With r2SCAN on HSE06 geometries, we obtain for a C_O center in monoclinic ZrO2 (P2_1/c) (charge +1, spin 1/2, on the O site with 3 Zr at a mean 2.09 Å, about C1 symmetry, nucleus: Zr with 7 O at 2.04 to 2.31 Å, 3.22 Å from the atom with the most spin) (remark: this charge is never the stable one) a ⁹¹Zr quadrupole coupling constant C_Q of -39.6 MHz and a ∫(ρ↑ − ρ↓) dV over the atom's Voronoi cell of 0.012 electrons.

Calculations on Fe on Hf's site in HfZrO4 (Pc) (polar orthorhombic phase, Hf and Zr in alternate (001) planes, charge -1, spin 5/2, about C1 symmetry, nucleus: Zr with 7 O at 2.02 to 2.29 Å, 3.59 Å from the atom with the most spin) with PBEsol on HSE06 geometries (remark: not checked against measurements; the sign means little, as η is near 1) yield a ⁹¹Zr quadrupole coupling constant C_Q of 21.1 MHz.